[r2SCAN] a-InGaZnO₄ at a low density of 5.53 g/cm³, O atom (bonded to 1 In and 2 Ga; 2.70 Å from the defect) at interstitial H (charge -1; as a hydroxyl; nearest metals Ga at 2.4 Å, In at 2.6 Å, In at 2.8 Å, Ga at 2.8 Å and In at 2.8 Å) (remark: such values missed their lab check; a learned potential made the glass; the structure isn't a minimum in HSE06; metals trap two of the electrons, and in HSE06 such forms are almost never as stable as charge +1; includes a lasting rearrangement of the glass): ¹⁷O NMR quadrupolar coupling parameter C_Q = 5.72 MHz, EFG tensor asymmetry = 0.28
[RPBE//r²SCAN+rVV10] (100)-oriented β-ZrF₄ surface, ligand transfer F* + Sn(acac)2 → acac* + SnF(acac), which hands acac to a top Zr atom (originally bonded to 6 F), 1.54 nm² cell (remark: r2SCAN+rVV10 missed its lab check on barriers; a lower path may exist): activation energy Ea, referenced to the adsorbed state = 0.04 eV, energy of the transition state relative to the isolated reactants = 0.05 eV, reverse activation barrier relative to the adsorbed products = 0.38 eV, largest cumulative energy rise from any state to a later one on the reaction and desorption pathway = 0.05 eV
[RPBE//rev-vdW-DF2] SiO adsorbed on the Al-terminated RuAl(100) surface (remark: the same calculation in rev-vdW-DF2 missed its lab check): adsorption energy (negative values indicate binding) = -2.09 eV, formation energy w.r.t. H₂O(g) + SiH₄(g) + H₂(g) = -0.73 eV
[r2SCAN] ZrO₂ in the monoclinic P21/c structure, cation sublattice 12.5% occupied by V and 3.12% vacant to compensate the dopant charge, stress-free, one quasi-random Zr27V4O64 cell (remark: not checked against measurements): smallest of the three pseudocubic lattice parameters = 5.113 Å, intermediate axis length of the pseudocubic unit cell = 5.153 Å, long-axis lattice parameter of the pseudocubic cell = 5.374 Å
[ωB97M-V//ωB97X-D3(BJ)] gas-phase dissociation dmbd → CH3C(CH2)C(CH)CH3 + H, parent molecule: 2,3-dimethyl-1,3-butadiene (remark: not checked against measurements): bond dissociation energy (BDE) at 0 K = 4.77 eV
[PBE0-D3(BJ)//ωB97X-D3(BJ)] cleavage of the Ir(CO)₂–Br bond in gas-phase IrBr(CO)₂ (remark: not checked against measurements; includes a large, rough spin-orbit shift): bond dissociation energy (BDE) at 0 K = 3.49 eV
[r²SCAN+rVV10] one Na atom on a free-standing octahedral (1T) ZrS₂ monolayer missing one S atom from its upper face (remark: this method missed its lab check): saddle-point energy for passing through, measured from the free-atom limit = 0.76 eV, ETS for penetration vs. bulk Na = 1.90 eV, energy change from an adatom on the pristine sheet to the transition state for crossing the sheet = 3.38 eV
[transition-state theory on optB88-vdW//r²SCAN+rVV10] model native oxide of Cu: Cu₂O(100), bridging OH coverage 5.6 per nm², tetrakis(dimethylamido)molybdenum adsorbed, 1.43 nm² cell (remark: not checked against measurements): Arrhenius activation energy for molecular desorption (250 °C) = 1.08 eV, common logarithm of k_des in s⁻¹ for the molecularly adsorbed species leaving intact at 150 °C = 5.2, common logarithm of k_des in s⁻¹ for the molecularly adsorbed species leaving intact at 250 °C = 7.7, common logarithm of k_des in s⁻¹ for the molecularly adsorbed species leaving intact at 350 °C = 9.4, common logarithm of k_des in s⁻¹ for the molecularly adsorbed species leaving intact at 450 °C = 10.6
[PBEsol on rescaled r²SCAN geometries] hexagonal molybdenum phosphide MoP (P6̄m2, no. 187), isolated 3.08 nm thick (101̄0) slab, 22 atomic layers, unlike faces with the top one P-terminated, 300 K, current along [1-210] (remark: not checked against measurements): G_ball/W = 21.7 G₀/nm, ballistic Landauer conductance per cross-sectional area G/A = 0.550 ×10¹⁵ S/m², ballistic conductance per area normalized to the bulk value = 0.875, ratio of electrical conductivity to that of the bulk for a common constant relaxation time = 0.714
[HSE06] V_O defect in the interface region of a-Al₂O₃ on a-InGa₃Zn₂O₈, 1.2 Å into the amorphous Al2O3 from interface 2, at a site bonded to 3 Al (remark: one site in one model): net spin moment, q = 0 = 0.00 μ_B, minimum Al–Al distance across the vacancy (q = 0) = 2.70 Å
[PBEsol] single Mo adatom at an A step (with a square microfacet) of Rh(111) (remark: the same calculation in r2SCAN+rVV10 missed its lab check on barriers; the adatom is metastable, as it's lower once it enters or rearranges the surface): hopping activation energy on the upper side of the step, on the terrace = 0.455 eV, ledge diffusion barrier, hopping at the foot of the step = 0.857 eV, hopping barrier for interlayer transport down the step, measured from the upper-edge site = 1.247 eV, Ehrlich-Schwoebel (ES) barrier, hopping mechanism, as descent saddle minus terrace saddle = 0.936 eV, exchange barrier for interlayer transport down the step, measured from the upper-edge site = 0.280 eV, excess energy of the exchange-descent transition state over the terrace-diffusion transition state = -0.031 eV
[r²SCAN + Boltzmann transport with a constant mean free path] La3Sn5 (Cmcm), r2SCAN structure, axes b < a < c (remark: this method missed its lab check): Hall carrier concentration nH at 295 K (from the magnitude of the mean RH) = 1.10 ×10²² cm⁻³, Hall mobility per nanometre of carrier mean free path (T = 295 K) = 2.09 cm²/Vs
[r2SCAN] bixbyite In2O3 (Ia-3), Ru on In's site, in its lowest form at each charge (remark: the supercell may bias an open shell's anisotropy; not checked against measurements): lowest principal elastic dipole moment at charge 0 (positive sign: defect expands the lattice) = -6.5 eV, intermediate eigenvalue of the elastic dipole tensor in charge state 0 (positive for lattice expansion) = -5.7 eV, highest principal component of the elastic dipole tensor, P_max (charge state 0, positive for expansion of the host) = -4.1 eV
[r2SCAN] L12 ScAl₃ (remark: not checked against measurements): spin-summed Fermi surface area = 23.2 Å⁻², average carrier speed at the Fermi level = 9.47 ×10⁵ m/s, DOS at EF = 0.291 states/(eV atom)
[r²SCAN+rVV10] Cl-adsorbed monolayer MoS₂ at a coverage of 2.9 Cl nm⁻², 1.40 nm² cell (remark: a rebuilt layer, which a real surface needn't reach; this coverage is unstable against its neighbours, or a lower structure was missed): average Bader charge before modification on lifted surface Mo bonded to 3 added Cl = 1.33 e, mean Bader charge after the modification, lifted surface Mo bonded to 3 Cl of the added atoms = 1.79 e, mean bond length before surface treatment for the retained back bonds to sulfur of a lifted surface molybdenum atom binding 3 added Cl = 2.403 Å, average length of the intact Mo–S back bonds after surface modification (lifted surface Mo bonded to 3 added Cl) = 2.389 Å
[r2SCAN] wurtzite AlN with Mg on 8.33% of the cation sites and Hf on 8.33% of the cation sites, (0001) film at +3% biaxial strain, one quasi-random Al40Mg4Hf4N48 cell (remark: not checked against measurements): longitudinal bulk acoustic wave velocity along the c axis, open circuit = 8.53 km/s
[PBE0-D3(BJ)] gaseous Pd(Me-amd)2, Me-amd: N,N'-dimethylacetamidinato: r(Pd-N) between the central atom and the ligand = 2.036 Å, intrinsic atomic orbital partial charge on the central palladium = 0.66 e, Bader partial charge on the Pd centre = 0.73 e
[transition-state theory on ωB97M-V//r²SCAN+rVV10] amorphous Al2O3 with 7.2 OH per nm², reaction [C2H3O2]* + HfCl4 → Cl* + [C2H3O2]HfCl3* at a full inhibitor layer of acetic acid (bound by AcOH + OH* → C2H3O2* + H2O; 5.4 per nm²), 1.11 nm² cell, gas at 10 Pa (remark: not checked against measurements; one patch of a glass that a learned potential made; the product can fall back, so it assumes a further step that takes 1 s; the reference layer relaxed to a lower form; the slab has a lower form; with estimated vibrations): base-10 logarithm of the per-site net rate in s⁻¹ at 150 °C, assuming no competing reactions = -24.6, base-10 logarithm of the per-site net rate in s⁻¹ at 250 °C, assuming no competing reactions = -19.9, base-10 logarithm of the per-site net rate in s⁻¹ at 350 °C, assuming no competing reactions = -16.8
[r²SCAN on r²SCAN+rVV10 geometries] gaseous (bis(trimethylsilyl)amido)diethylindium (InEt2(hmds)), In atom (bonded to N and 2 C), isolated molecule: initial-state Bader charge of In (no core hole) = 1.29 e, final-state partial charge on In from Bader analysis, including the charge of the core hole = 1.66 e
[r²SCAN+rVV10] VOCl₃ on unpassivated, bare Cu(111), coverage 1.14 per nm², intact: slab deformation energy = 0.09 eV, deformation energy of the adsorbate = 2.41 eV, interaction energy between the distorted adsorbate and distorted surface = -4.35 eV, change in nonlocal dispersion energy on adsorption = -0.57 eV, adsorption-induced change in zero-point energy = -0.02 eV, top harmonic vibrational wavenumber of the adsorbate = 922 cm⁻¹
[RPBE] Al3Lu (#221), Cl atom occupying an Al lattice site (remark: not checked against measurements): formation energy relative to the most stable Cl site in the extreme Al-rich limit, where a native defect has zero formation energy = 0.49 eV, formation energy relative to the most stable Cl site in the extreme Lu-rich limit, where a native defect has zero formation energy = 0.00 eV, relative formation energy of Cl (most stable site = 0) at chemical potentials midway between the two limits = 0.00 eV
[HSE06+rVV10 on r²SCAN+rVV10 geometries] Cs (single atom) / free-standing pristine 1L 1T-PtSe₂ (remark: the same calculation in r2SCAN+rVV10 missed its lab check): E_bind at the most favourable binding site, free-atom reference, positive when bound = 2.14 eV
[r2SCAN] amorphous indium gallium zinc oxide with an atomic ratio of In:Ga:Zn = 3:2:1, O atom (bonded to 1 In and 2 Ga; 2.70 Å from the defect) at an O vacancy (charge 0; the missing O was bonded to 2 In and 2 Ga; nearest metals In at 1.9 Å, Ga at 2.2 Å, In at 2.3 Å, Ga at 2.4 Å and In at 2.9 Å) (remark: not checked against measurements; a learned potential made the glass; with the core hole its sign may differ): initial-state chemical shift of the O 1s binding energy from its mean in the defect-free film = 0.15 eV, change in the atom's initial-state O 1s binding energy on introducing the defect = 0.27 eV
[r2SCAN] Re interstitial in a-Ru₅₀Ta₅₀, relaxed from the largest voids, mean over sites (remark: a learned potential made the glass): Re Bader charge in the transition state for the lowest-barrier migration hop = -0.57 e, volume assigned to rhenium by Bader partitioning at the transition state of the lowest-activation-energy hop = 18.6 Å^3, Re magmom at the transition state of the easiest hop = 0.0 μ_B, NN distance of Re (saddle point, lowest-barrier hop) = 2.45 Å
[rev-vdW-DF2] SiCH₃ adsorbed on the Si-terminated TiSi(210) surface (b < c < a): shortest C–Ti bond length between adsorbate and surface = 2.60 Å, shortest H–Ti bond length between adsorbate and surface = 2.08 Å, shortest Si–Ti bond length between adsorbate and surface = 2.44 Å, nearest-neighbor distance from adsorbate Si to surface Si = 2.50 Å, longest C–H bond in the adsorbed species = 1.14 Å, d_C–Si of the adsorbed species = 1.91 Å
[PBE0-D3(BJ)] gas-phase reaction Cu(guan) → Cu + guan, guan: N,N'-diisopropyl-2-dimethylamidoguanidinato (remark: not checked against measurements): BDE at 298 K = 241.1 kJ mol⁻¹, entropy change of the reaction at 298 K and 1 bar = 139 J/(mol K)
[ωB97M-V//ωB97X-D3(BJ)] dissociative ionization of gaseous MoCl(CO) by electron impact to give MoCl + CO⁺ + 2 e⁻ (remark: not checked against measurements): thermodynamic threshold (T = 0 K) = 15.55 eV
[PBE0-D3(BJ)//ωB97X-D3(BJ)] the gas-phase dissociative ionization e⁻ + HfCp2(NH2)2 → HfCp(NH2)2⁺ + Cp + 2 e⁻ (remark: not checked against measurements): thermodynamic threshold (T = 0 K) = 9.35 eV
[r²SCAN with HSE06 band edges] orthorhombic Si₂ON₂ (Cmc2₁, no. 36), Mo_{Si} center, in the growth that favours it most, with chemical potentials relative to the elements of 0 eV for Mo and -1.53 eV for Si (remark: not checked against measurements): defect formation energy ΔHD,q (q = +2, EF = EV) = -0.62 eV, defect formation energy ΔHD,q (q = +1, EF = EV) = 0.55 eV, defect formation energy ΔHD,q (q = 0, EF = EV) = 3.09 eV, defect formation energy ΔHD,q (q = -1, EF = EV) = 8.06 eV, defect formation energy ΔHD,q (q = -2, EF = EV) = 13.46 eV, formation energy with the Fermi level at midgap = 3.09 eV
[PBEsol on r²SCAN geometries] sandwich of non-crystalline HfO₂ between TiN(001) slabs (oxygen content raised by 5.2 atoms per nm²), Al on Ti's site (0.9 Å outside the electrode's outer plane; nearest its centre are Al at 0.0 Å, O at 1.8 Å and O at 1.8 Å) in a stack (remark: atoms' shifts narrowly missed their lab check; one small model of the interface; the stack has a lower, rebuilt form; includes a wider rearrangement of the stack; atoms move off their sites): initial-state O 1s core-electron binding energy shift (ΔCEBE) induced by the defect on one atom lying 1.8 Å from its centre, the lower in value of 2 classes at that radius = -0.27 eV, initial-state O 1s core-electron binding energy shift (ΔCEBE) induced by the defect on one atom lying 1.8 Å from its centre, the higher in value of 2 classes at that radius = 0.12 eV, initial-state N 1s core-electron binding energy shift (ΔCEBE) induced by the defect on one atom lying 1.9 Å from its centre, the lower in value of 2 classes at that radius = -0.71 eV, initial-state N 1s core-electron binding energy shift (ΔCEBE) induced by the defect on one atom lying 1.9 Å from its centre, the higher in value of 2 classes at that radius = -0.56 eV, defect-induced Hf 4f core-level binding-energy shift without final-state effects, for an individual atom 3.0 Å from the defect centre = 0.26 eV, defect-induced Ti 2p core-level binding energy shift (initial-state approximation, single atom at 3.3 Å from the defect centre, 3rd highest in value of 3 groups there) = -0.08 eV
[HSE06] interstitial N₂ molecule in a-InGaZnO of composition In:Ga:Zn = 1:1:2, at a site beside a void where it rests at charge 0 as an N2 molecule, with N bonded to no metal, and N bonded to In at 2.57 Å, Fermi level at the conduction band minimum, against N2 gas (remark: a learned potential made the glass; not checked against measurements; without dispersion; one site in one model): formation energy of the defect in the 0 charge state = 1.25 eV
[HSE06 (partly with r²SCAN force constants) + T-matrix and Boltzmann transport] corundum-type Ga₂O₃, vacancy on the O sublattice, neutral, 1e20 defects/cm³, 300 K, relaxation-time approximation (remark: the same calculation in r2SCAN missed its lab check; may not be converged in the phonon mesh; the change in the bonds probably reaches beyond the atoms calculated; a lower structure may have been missed; this charge state may not be the stable one): frequency below which phonons contribute 50% of κL = 2.6 THz, MFP below which phonons contribute 50% of the lattice thermal conductivity = 47 nm